1. gas-phase ligand exchange NiCp(NO) + AlH3 → NiH(NO) + AlH2Cp: transition-state theory with Eckart tunneling on ωB97M-V//ωB97X-D3(BJ) (remark: not checked against measurements; in ωB97M-V at 300 °C it's limited by the products' separation, so only an upper bound; spin-contaminated; overstated, as the saddle lies below the reactants) log10 of the reaction probability per collision (100 °C, high-pressure limit) -13.9, log10 of the reaction probability per collision (200 °C, high-pressure limit) -10.3, log10 of the reaction probability per collision (300 °C, high-pressure limit) -8.0, log10 of the reaction probability per collision (400 °C, high-pressure limit) -6.4
2. the gas-phase silylation ReCl5 + SiHCl3 → Re(SiCl3)Cl4 + HCl: transition-state theory with Eckart tunneling on ωB97M-V//ωB97X-D3(BJ) (remark: not checked against measurements; strong spin-orbit coupling is left out) log10 of the reaction probability per collision (100 °C, high-pressure limit) -22.5, log10 of the reaction probability per collision (200 °C, high-pressure limit) -18.8, log10 of the reaction probability per collision (300 °C, high-pressure limit) -16.4, log10 of the reaction probability per collision (400 °C, high-pressure limit) -14.7
3. gas-phase abstraction Ti(CH3CH(CH3)O)4 + CH3 → Ti(CH3CH(CH3)O)3(CH3C(CH3)O) + CH4: transition-state theory with Eckart tunneling on ωB97M-V//ωB97X-D3(BJ) (remark: not checked against measurements) log10 of the reaction probability per collision (100 °C, high-pressure limit) -7.2, log10 of the reaction probability per collision (200 °C, high-pressure limit) -6.6, log10 of the reaction probability per collision (300 °C, high-pressure limit) -6.0, log10 of the reaction probability per collision (400 °C, high-pressure limit) -5.6
4. gas-phase abstraction reaction between Rh(Me-amd)(CO)2 and chlorine atoms producing Rh(CH3NC(CH2)NCH3)(CO)2 plus HCl, Me-amd: N,N'-dimethylacetamidinate: transition-state theory with Eckart tunneling on ωB97M-V//ωB97X-D3(BJ) (remark: not checked against measurements; overstated, as the saddle lies below the reactants; the pair may be trapped as a complex) log10 of the reaction probability per collision (100 °C, high-pressure limit) -0.9, log10 of the reaction probability per collision (200 °C, high-pressure limit) -1.4, log10 of the reaction probability per collision (300 °C, high-pressure limit) -1.7, log10 of the reaction probability per collision (400 °C, high-pressure limit) -1.9